Calculated properties

[LAK on r2SCAN geometries] amorphous indium-zinc oxide (2:1 In:Zn), In atom (bonded to 6 O; 3.63 Å from the defect) at an O vacancy holding one H (charge +1; as H on metal; the missing O was bonded to 2 In and 1 Zn; nearest metals Zn at 1.8 Å, In at 2.1 Å, In at 2.6 Å, In at 3.7 Å and Zn at 3.8 Å) (remark: such values missed their lab check, which had only other elements; a learned potential made the glass; includes a lasting rearrangement of the glass): ¹¹⁵In quadrupole coupling C_Q (eQV_zz/h) = -215 MHz
[PBEsol on rescaled r2SCAN geometries] tantalum disilicide [P6222], one N atom captured by the Si monovacancy, N next to 1 Si and 2 Ta (remark: not checked against measurements): ZPE-uncorrected E_bind(N_i–vacancy) with attraction taken as positive = 1.33 eV, N–vacancy binding energy (relative to interstitial N, positive for attraction, with r2SCAN ZPE correction) = 1.35 eV
[ωB97M-V//ωB97X-D3(BJ)] the gas-phase dissociative electron attachment e⁻ + SbCl2(OiPr) → SbCl(OiPr)⁻ + Cl (remark: not checked against measurements): thermochemical onset at 0 K = 2.00 eV
[harmonic transition-state theory on r2SCAN+rVV10//rev-vdW-DF2] the reaction cyclo[CH(SiH)CHCHCHCH]* → (Cp)* + SiH* on Si-terminated HfSi(210) (axes b < c < a) (remark: the same calculation in rev-vdW-DF2 missed its lab check on barriers): log10 of the rate constant of the forward reaction in s⁻¹ at 200 °C = 6.1, log10 of the rate constant of the forward reaction in s⁻¹ at 300 °C = 7.4, log10 of the rate constant of the forward reaction in s⁻¹ at 400 °C = 8.3, log10 of the reverse rate coefficient in s⁻¹ per surface site at 300 °C, for unit coverages of the reacting species = 4.7
[r2SCAN+rVV10] H/Ge(111) at a coverage of one H on every top-layer Ge atom, etch step (*Ge)GeH2(OH) + H2O(g) → *GeH + GeH2(OH)2(g) (H2O breaking the last Ge-Ge back bond), 1.25 nm² cell (remark: its k-points omit Γ, so the gap may be too wide): lowest unoccupied orbital energy ε_LUMO of the slab relative to E_vac (post-step, any volatile product removed) = -3.20 eV
[r2SCAN+rVV10//rev-vdW-DF2] the reaction Rh(EtCp)(cod)* → Rh(EtCp)* + cod* on Rh(211) precovered with 1.1 (EtCp) per nm², 1.78 nm² cell, cod: 1,5-cyclooctadiene (remark: the same calculation in rev-vdW-DF2 missed its lab check on clean surfaces' barriers; an adsorbate's ring lies on the surface, and has nearly left its metal; DFT didn't follow the whole path; the slab's lower magnetic state isn't used): reaction barrier measured from the adsorbed reactant = 0.02 eV
[DFT (r2SCAN)] zircon-type hafnium orthosilicate, P_Si–N_O pair, charge +1, Cs symmetry, atom: the defect's P, with 3 O and 1 N as neighbours: on-site force constant along the stiffest axis (all other atoms fixed) = 69.5 eV/Å², intermediate principal value of the onsite force-constant tensor Φ_ii (all other atoms clamped) = 54.5 eV/Å², smallest eigenvalue of the on-site force-constant matrix with all other atoms held fixed = 49.9 eV/Å²
[DFT (r2SCAN)] ruthenium metal [Fm-3m], in biaxial tension in (100), equal strains in the plane, free along its normal (remark: run without spin, though a magnetic state lies lower at the highest stress; past the first instability in r2SCAN): average biaxial true stress at 6% equibiaxial strain = 25.4 GPa, average biaxial true stress at 8% equibiaxial strain = 30.9 GPa, average biaxial true stress at 10% equibiaxial strain = 34.2 GPa, average biaxial true stress at 11.3% equibiaxial strain = 35.0 GPa, average biaxial true stress at 12% equibiaxial strain = 34.9 GPa, average biaxial true stress at 12.5% equibiaxial strain = 34.2 GPa
[r2SCAN on HSE06 geometries] HfZrO4 [Pc], Y on Hf's site next to a vacancy of O, polar orthorhombic phase, Hf and Zr in alternate (001) planes, charge 0, spin 1/2, on the O site with 2 Hf and 1 Zr at a mean 2.11 Å, about C1 symmetry, nucleus: O with 2 Hf at 2.02 to 2.21 Å and 1 Zr at 2.15 Å, 4.05 Å from the atom with the most spin: nuclear quadrupole coupling constant of ¹⁷O = 1.54 MHz, N↑ − N↓ in the atom's Voronoi cell = 0.038 electrons
[optB88-vdW//rev-vdW-DF2] dissociation of adsorbed Si3H8 into SiH3SiHSiH3* and H* on Si-terminated MoSi2(112) (tetragonal phase) bearing 2.4 (CH3)3CN per nm², 1.65 nm² cell (remark: the same calculation in rev-vdW-DF2 missed its lab check on clean surfaces' barriers; the layer rearranges into a higher form than its reference, and a lower one may exist; the barrier may be too low, as DFT didn't follow the whole path): reverse barrier referenced to the products adsorbed separately = 1.63 eV
[r2SCAN + T-matrix and Boltzmann transport] β-trisilicon tetranitride, Se_N center, 2c (on the threefold axis) N site, charge -1, no free-carrier scattering, 1e20 defects/cm³, 300 K, relaxation-time approximation (remark: this method missed its lab check on dopants that give free carriers; the defect's scattering is probably a little low; may not be converged in the phonon mesh; this method makes the pure crystal's conductivity far too high): ν at 50% cumulative κ_L = 2.6 THz, phonon mean free path ℓ at which the normalised accumulated κ is 50% = 470 nm
[r2SCAN+rVV10] zinc blende AlN with Zn on 25% of the cation sites and Sn on 25% of the cation sites, stress-free, one quasi-random Al24Zn12Sn12N48 cell: N effective coordination number = 3.8, mean interatomic distance from N to its bonded neighbors = 1.960 angstrom
[hybrid DFT (HSE06)] interstitial H near the interface of SiO2 with Al0.25Ga0.75N of either polarity, 4.8 Å into the Al0.25Ga0.75N from interface 2, the N face, (000-1), of Al0.25Ga0.75N against SiO2, bonded to 1 N at charge +1, bonded to 3 Al at charge -1 (remark: one site in one model): net magnetic moment (spin only) in charge state +1 = 0.00 μB, shortest bond length of the H atom, to N, charge state +1 = 1.009 angstrom, q_IAO(H), charge state +1 = 0.25 e
[DD-PBE0 on HSE06 geometries] wurtzite ZnO [P63mc], N on O's site next to Na on Zn's site, charge -1, spin 1/2, about C3v symmetry, nucleus: O with 4 Zn at 1.96 to 2.01 Å, 3.01 Å from the atom with the most spin, mean of 3 alike: ¹⁷O A_iso = -12.4 MHz, A_dip(¹⁷O) (A∥ = A_iso + 2A_dip) = -4.33 MHz, nuclear quadrupole coupling constant of ¹⁷O = 0.48 MHz, N↑ − N↓ in the atom's Voronoi cell = 0.023 electrons
[LAK ΔSCF on r2SCAN geometries] amorphous InGaZnO_x (In/Ga/Zn molar ratio 1/2/1), O atom (neighbours Ga at 1.82 Å (which has 4 O), Ga at 1.86 Å (4 O), In at 2.42 Å (5 O); 2.65 Å from the defect) at an O vacancy holding one H (charge -1; as H on metal; the missing O was bonded to 2 In, 1 Ga and 1 Zn; nearest metals Zn at 1.9 Å, In at 2.3 Å, In at 2.3 Å, Ga at 2.5 Å and In at 3.4 Å) (remark: not checked against measurements; a learned potential made the glass; it may ionize in a larger cell; metals trap two of the electrons, and in HSE06 such forms are almost never as stable as charge +1; without the cell's charged background, about 0.2 eV higher per unit of positive charge): ΔE_B(O 1s) with respect to the pristine-film O average = -0.36 eV
[LAK with a full core hole on r2SCAN geometries] amorphous indium-gallium oxide (1:1 In:Ga), O atom (neighbours Ga at 1.88 Å (which has 4 O), Ga at 2.00 Å (6 O), In at 2.27 Å (6 O), In at 2.43 Å (6 O)), defect-free, quenched sample 6, 1 eV broadening, energy scale calibrated to ZnO's measured peak (remark: such values missed their lab check; a learned potential made the glass): leading-edge position of the O K-edge XAS at σ_abs = 0.25 Mb = 532.04 eV, centroid energy of the O K-edge absorption spectrum between 528 and 548 eV = 538.62 eV, energy position of peak 1 of 2 in the O K-edge X-ray absorption near-edge structure = 533.7 eV, O K-edge absorption peak energy (2nd of 2 peaks) = 537.6 eV
[r2SCAN+rVV10] NH2/OH/NH-terminated a-Si2N2O (1.7, 3.4 and 3.4 groups/nm², respectively), etch step (*O)2Si(OH)2 + H2O(g) + H2O(g) → (*O)Si(OH)3 + *OH + H2O(g) (H2O breaking the Si-O back bond, with a second H2O as the proton's relay; once the site has reacted with 1 H2O), at the Si that starts bonded to O at 1.61, O at 1.62, O at 1.64 and O at 1.65 Å, whose 1.65 Å bond breaks, 1.18 nm² cell (remark: its edge-sharing tetrahedra may be unusually reactive; one patch of a glass that a learned potential made; one site of one small amorphous model; the reference surface relaxed to a lower form; the surface is metastable, as it has a lower form): position of the slab's highest occupied electronic level after the step and loss of any gaseous product (vacuum level set to zero) = -5.73 eV, lowest unoccupied orbital energy ε_LUMO of the slab relative to E_vac (post-step, any volatile product removed) = -1.23 eV, change in supercell dipole along the outward surface normal, from the pre-reaction surface to the post-reaction surface free of gaseous products = 0.14 e Å
[DFT (r2SCAN)] dicopper oxide [Pn-3m], H_i center, net spin 0 μB at charge +1 and 1 μB at charge 0, in a metastable form at charge +1 (remark: such energies were too low in their lab check): vertical PL energy, conduction band electron captured by the defect at q = +1 = 0.64 eV, vertical optical ionization energy, hole to the valence band, initial charge state +1 = 0.15 eV
[PBEsol ΔSCF on r2SCAN+rVV10 geometries] hydroxylated monoclinic ZrO2(-111), with 4.5 bridging OH per nm², surface O atom (bonded to 3 Zr, and to B of the adsorbate; 0.8 Å below the adsorbate-free surface's top heavy atom) beside intact adsorbed BCl3, coverage 0.75 per nm² (remark: its lab check passed, but had no case like this; a bond of the surface opens): E_B(O 1s) (adsorbate-free surface E_vac = 0, calibrated to one experimental line) = 536.38 eV, E_B(O 1s) − E_B(substrate O 1s) = 1.55 eV
[HSE06-D3(BJ)//r2SCAN+rVV10 with a ωB97M-V cluster correction] (101) surface of α-cristobalite SiO2 with 4.9 Q³ silanols per nm², reaction O-InMe(dmp)* + NH3 → O-In(NH2)(dmp)* + CH4 (co-reactant's ligand exchange; following O-H* + InMe2(dmp) → O-InMe(dmp)* + CH4; the grafted In is bonded to one O of the surface; dmp = 3-dimethylaminopropyl), 1.63 nm² cell (remark: not checked against measurements): ΔE_ads of the pre-reaction complex (negative when bound) = -0.65 eV
[optB88-vdW on rev-vdW-DF2 geometries] bare (1-102)-oriented α-Al2O3 substrate, ordered monolayer of the sulfonic acid C12H26O3S (R-SO3H → RSO3* + H*, R = dodecyl, H* on a surface anion) (remark: not checked against measurements; a small difference, which magnifies errors): ΔE_rxn per additional molecule for a coverage change from 2.74 to 4.11 nm⁻² (exothermic if negative) = -5.0 eV
[LC-ωPBE-D3(BJ)/SMD//B3LYP-D4] bond-breaking attack by two HF on the Si–C bond of the low-k SiOCH model cluster Si(OH)2F–CH3 in water, 3 further explicit waters, etchant at 1 mol/L, its parts already together, associative path (remark: this method missed its lab check; the change with temperature is unreliable; B3LYP-D4 and ωB97M-V disagree, so the saddle may be misplaced): base-10 logarithm of the per-bond Eyring rate in s⁻¹ at 80 °C and a pre-associated etchant concentration of 1 mol L⁻¹ = -10.0
[hybrid DFT (HSE06)] a-SiO2-coated a-InGaZnO4, added N atom (bonded to 1 Ga at 1.91 Å and 2 In at 2.15 to 2.17 Å; 1.3 Å into the amorphous InGaZnO4 from the interface) at an O vacancy with added N (charge 0; spin moment 1 μB; 1.3 Å into the amorphous InGaZnO4 from the interface) in a stack (remark: one small model of the interface): q_N (IAO, ground state) = -0.67 e
[LAK on r2SCAN geometries] amorphous indium-gallium oxide (3:1 In:Ga), O atom (bonded to 2 In and 1 Ga; 2.78 Å from the defect) at an O vacancy holding two H (charge 0; as two H on metals; the missing O was bonded to 2 In and 2 Ga; nearest metals Ga at 1.8 Å, In at 2.3 Å, Ga at 2.5 Å, In at 2.6 Å and Ga at 3.5 Å) (remark: such values missed their lab check; a learned potential made the glass): C_Q(¹⁷O) = 4.49 MHz
[PBE0-D3(BJ)/SMD//B3LYP-D4] the aqueous cleavage of the Sn-O bond of Sn(OH)3-OSn(OH)3 (a cluster model of SnO2) by HO2⁻ (keeping its O-O bond), 3 further explicit waters, etchant at 1 mol/L, a path on which the metal first binds the new group (remark: this method missed its lab check; in ωB97M-V/SMD it lies below a neighboring minimum, so is no barrier from that side; includes the metal's uptake of water; the metal may hold too few waters; forms with a further bridge, which can be much lower, were left out): free energy of the hydrogen-transfer transition state TS2 with respect to the isolated reactants at 25 °C = -130.6 kJ/mol
[r2SCAN+rVV10] diamond(100)-(2×1), with one H on each dimer atom, after replacing 15.8 H per nm² by Br, 1.01 nm² cell (remark: a rebuilt layer, which a real surface needn't reach; from a provisional projection): ICOHP_avg,before of retained C–C back bonds for surface C that ends up bonded to 1 added Br = -10.30 eV, back-bond strength as mean ICOHP after modification, intact C–C bonds of surface C bonded to 1 added Br = -11.54 eV
[ωB97M-V/SMD//B3LYP-D4 with 12 explicit outer waters] [Ba(C10H12N2O8)(H2O)2]²⁻ in aqueous solution, roughly dodecahedral, singlet, ligand bound by 2 amine N and 4 carboxyl O; ligand, in any protonation state: ethylenediaminetetraacetate: summed IAO partial charge of the outer waters = -0.63 e
[RPBE//r2SCAN+rVV10] clean rutile TiO2(110) surface, reaction Ti* + SnCl4(g) → [1 Sn in Ti's place]* + TiCl4(g) at a top Ti atom (originally bonded to 5 O), 1.15 nm² cell (remark: not checked against measurements; sensitive to the slab's thickness): ΔE_rxn of the conversion = 1.44 eV
[hybrid DFT (HSE06)] zinc-blende boron nitride, Ti_i center, neutral (remark: from a small supercell, whose images affect the defect strongly): distance from Ti to each of its 4th through 6th closest N neighbors = 2.04 angstrom, Ti–N stretching force constant for the 4th to 6th nearest N atoms = 13.7 eV/Å²
[DFT (r2SCAN)] amorphous InGaZnO_x (In/Ga/Zn molar ratio 1/1/2), Zn atom (bonded to 3 O at 1.87 to 1.99 Å), defect-free, quenched sample 7 (remark: such values missed their lab check; a learned potential made the glass): ⁶⁷Zn C_Q = 49.6 MHz, EFG asymmetry parameter η = 0.61
[DFT (r2SCAN)] As on Ga's site with added H near the interface of Al2O3 on As-terminated In0.5Ga0.5As(001), 5.5 Å into the In0.5Ga0.5As from interface 1, the upper As-terminated (001) face of In0.5Ga0.5As against Al2O3 (remark: one site in one model; one charge is only metastable; the passivant doesn't stay bonded at the defect; the same calculation in HSE06 missed its lab check): Fermi level position above the In0.5Ga0.5As VBM where the stable charge state changes between +1 and 0 = 0.42 eV, Fermi level position above the In0.5Ga0.5As VBM where the stable charge state changes between +1 and -1 = 0.39 eV
[hybrid DFT (HSE06)] monoclinic HfO2 [P21/c], Ba on Hf's site next to interstitial H, charge 0, spin 1/2, about C1 symmetry, nucleus: Hf with 7 O at 2.00 to 2.77 Å, 2.77 Å from the atom with the most spin (remark: this charge is never the stable one): N↑ − N↓ in the atom's Voronoi cell = -0.010 electrons, atomic p spin population ρ_p (PAW sphere) = -0.001 electrons, d-orbital spin population in the atom's PAW sphere = -0.009 electrons